Computed values

## TiZr (I4/mmm)
PBEsol results
electronic density of states near the Fermi level (within about 0.2 eV): 1.508 states/eV per atom

## Y₂ZrAl₆ (P6/mmm)
PBEsol results
electronic density of states near the Fermi level (within about 0.2 eV): 0.326 states/eV per atom
shear modulus (VRH average): 70.51 GPa
polycrystalline Young's modulus (Hill): 168.0 GPa
second-order elastic constant C11: 193.5 GPa
second-order elastic constant C12: 45.14 GPa
second-order elastic constant C13: 55.67 GPa

## V₄NiPd (Cmmm), +1.5% biaxial strain in the (001) plane
r²SCAN results
electronic density of states near the Fermi level (within about 0.2 eV): 1.022 states/eV per atom
strain energy E_s: 2.778 meV per atom
mean in-plane stress σ_∥ (positive = tensile): 2.316 GPa

## CrB-type NbB (Cmcm), +0.8% biaxial strain in the (001) plane
r2SCAN+D3(BJ) results
electronic density of states near the Fermi level (within about 0.2 eV): 0.229 states/eV per atom
mean Fermi velocity ⟨v_F⟩: 6.207 10⁵ m/s
strain energy E_s: 2.663 meV per atom
mean in-plane stress σ_∥ (positive = tensile): 4.671 GPa

## VNiC (P-62m), on the lattice of TiNiC
r2SCAN+rVV10 results
electronic density of states near the Fermi level (within about 0.2 eV): 0.583 states/eV per atom
spin polarization P close to the Fermi level: 39.25 %
highest spin magnetic moment among all atomic sites: 0.534 μ_B

## Pt₂Te (P6₃/mmc), +4.5% uniaxial strain along [1-100]
HSE06 results
electronic density of states near the Fermi level (within about 0.2 eV): 0.429 states/eV per atom
strain energy E_s: 13.37 meV per atom
tension-positive uniaxial stress: 4.969 GPa

## CaZn₃Al (I4mm), on the lattice of SrZn3Al
PBEsol results
electronic density of states near the Fermi level (within about 0.2 eV): 0.436 states/eV per atom
orientationally averaged unscreened plasma frequency: 6.452 eV
ħω_p,ab: 6.293 eV
Drude plasma energy ħω_p along the c axis: 6.758 eV
bulk resistivity × MFP, directional mean: 10.49 10⁻¹⁶ Ω m²
in-plane ρ_0 × λ (⊥ c): 10.40 10⁻¹⁶ Ω m²

## Ti₄SiC₂As (P-6m2)
HISS+SOC results
electronic density of states near the Fermi level (within about 0.2 eV): 0.267 states/eV per atom

## Ti4NbC4 (I4/m)
OFR2 results
electronic density of states near the Fermi level (within about 0.2 eV): 0.414 states/eV per atom

## Au₂SbSn (Pm)
r²SCAN results
electronic density of states near the Fermi level (within about 0.2 eV): 0.395 states/eV per atom
mean Fermi velocity ⟨v_F⟩: 10.73 10⁵ m/s
orientationally averaged unscreened plasma frequency: 8.120 eV
bulk resistivity × MFP, directional mean: 9.063 10⁻¹⁶ Ω m²

## HfMoNi₆ (P-6m2)
HSE06 results
electronic density of states near the Fermi level (within about 0.2 eV): 0.291 states/eV per atom
shear modulus (VRH average): 97.58 GPa
polycrystalline Young's modulus (Hill): 255.3 GPa
second-order elastic constant C11: 385.1 GPa
second-order elastic constant C12: 155.3 GPa
second-order elastic constant C13: 131.8 GPa

## Zr₄Cd (I4/mmm)
LDA results
electronic density of states near the Fermi level (within about 0.2 eV): 0.989 states/eV per atom